compound, symmetry, system, method, remark, result
HfTaNbC3, P3m1, "Lu substituting for Hf, 1 in 4", PW91, doubtful: it includes the strain energy of another functional's geometry, energy of substitution 0.55 eV
chalcopyrite copper indium ditelluride(110), -, 6.7 Å film, r²SCAN, -, ionization potential 5.02 eV
hexagonal MoSSe, No. 186, "sheet, 3 layers", PBE+D3(BJ), doubtful: the gap is so narrow that the bands may be inverted, hole effective mass m_h* harmonically averaged over directions 1.098 m_0
Ge2Si3, P-1, "neutral Si vacancy (site 3 of 3), 30-atom cell", AM05, -, calculated energy separation between the highest filled and lowest empty states 0.000 eV
cubic LiPdGa2 intermetallic, No. 225, "neutral V_Li defect, 32-atom cell", PBE, -, mean density of states in a window of roughly ±0.4 eV centred on E_F 0.245 states/eV per atom
IrO2, P42/mnm, "(110) surface, 6.4 Å film", PBE, -, mean density of states in a window of roughly ±0.2 eV centred on E_F 0.671 states/eV per atom
La3Pd3As4, I-43d, "Zn substituting for Pd, 16.7% Zn", r2SCAN+SOC, -, mean density of states in a window of roughly ±0.4 eV centred on E_F 0.624 states/eV per atom
rhombohedral CSi3, No. 160, "As_Si defect (next to 3 C), 1 in 21", revPBE, doubtful: it includes the strain energy of another functional's geometry, energy of substitution 1.06 eV
rhombohedral CuScAsCl, No. 160, "sheet, 3 layers", PBE+D3(BJ), doubtful, work function Φ 3.68 eV
Bi2Sb4Te5Se4, -, sheet, r²SCAN, doubtful, ionization potential 5.45 eV
monoclinic ordered Cd0.5Zn0.5Mo0.5W0.5O4, No. 3, -, LDA, doubtful, hole effective mass m_h* harmonically averaged over directions 1.044 m_0
tetragonal strontium zirconium ruthenium oxide Sr2ZrRuO6, No. 87, -, PBE, doubtful: it includes the strain energy of another functional's geometry, formation enthalpy -2.56 eV atom⁻¹
orthorhombic ordered Ga0.8Al0.2P, No. 44, -, PBEsol, -, calculated largest energy gap near the Fermi level 1.553 eV; calculated energy separation between the highest filled and lowest empty states 1.553 eV
FeB-type lanthanum monosilicide(001), -, 11.9 Å film, LDA, -, work function Φ 3.39 eV
rhombohedral palladium hafnium oxide PdHfO3(11-20), No. 148, 8.2 Å film, PBE, -, slab thickness between the outermost nuclei 7.450 Å
zhangpeishanite (BaFCl), -, "(100) face, 6.6 Å film", HSE06@PBE, -, E_vac − E_CBM 1.05 eV
rhombohedral gallium indium oxide GaInO3(11-20), No. 161, 5.3 Å film, r²SCAN, -, surface energy 1.36 J/m²
orthorhombic titanium vanadium silicide TiVSi4, No. 22, -, LDA, doubtful: it includes the strain energy of another functional's geometry, formation enthalpy -0.55 eV atom⁻¹
gamma-trigermanium tetranitride, -, "neutral V_Ge defect (6-fold site), 28-atom cell, Ge-rich", PBE, "doubtful: the run may have ended in a false, metastable or unconverged electronic or spin state", energy of formation 7.22 eV
ThCu2Si2, I4/mmm, "La substituting for Th, 1 in 5", r²SCAN, -, energy of substitution -0.18 eV
Bi2Sb4TeSe8, -, sheet, PBE, doubtful: it includes the strain energy of another functional's geometry, E_mix (reference: Bi2Sb4Te9 and Bi2Sb4Se9 sheets of the same type) 13.12 meV atom⁻¹
monoclinic PbGeAs2, No. 8, "sheet, 2 layers", r²SCAN, -, calculated band-gap energy 0.32 eV
rhombohedral NbSiC2, No. 160, "neutral V_Si defect, 28-atom cell", AM05, -, mean density of states in a window of roughly ±0.4 eV centred on E_F 0.295 states/eV per atom
CuPt-ordered Ga2AsSb, R3m, "(11-20) surface, 8.5 Å film", RPBE, -, ionization potential 4.65 eV
tetragonal titanium ruthenium oxide TiRuO4(100), No. 113, 9.3 Å film, r²SCAN, -, surface energy 1.43 J/m²
orthorhombic iron nickel boride FeNiB2(100), No. 31, 6.1 Å film, PBEsol, doubtful, nearest-neighbor distance averaged over all atoms 1.921 Å; slab thickness between the outermost nuclei 4.651 Å; minimum interatomic distance 1.794 Å
trigonal ordered Mg0.5Zn0.5S0.5Se0.5(11-20), No. 156, 7.9 Å film, PBEsol, -, nearest-neighbor distance averaged over all atoms 2.357 Å; slab thickness between the outermost nuclei 6.709 Å; minimum interatomic distance 2.262 Å
orthorhombic tungsten molybdenum vanadium sulfide W2MoVS8, No. 25, "neutral vanadium on the W site (site 1 of 2), 24-atom cell, from the pure elements", LDA, doubtful: it includes the strain energy of another functional's geometry, energy of formation 0.03 eV
rhombohedral ZnAl intermetallic, No. 166, "(11-20) face, 5.7 Å film", WC, doubtful: it includes the strain energy of another functional's geometry, surface energy 1.16 J/m²
orthorhombic tritantalum pentanitride(010), -, 10.2 Å film, PBEsol, -, nearest-neighbor distance averaged over all atoms 1.948 Å; slab thickness between the outermost nuclei 9.257 Å; minimum interatomic distance 1.863 Å
monoclinic Rh2Al9 intermetallic, No. 14, "(001) face, 4.3 Å film", PBEsol, -, surface energy 1.72 J/m²
monoclinic ordered W0.5Mo0.5Te2, No. 12, -, PET-OMat-S+D3(BJ) (machine-learned potential), -, formation enthalpy -0.18 eV atom⁻¹